- Mn3O4 (I41/amd): r2SCAN lowest zone-center optical phonon frequency 120 cm^-1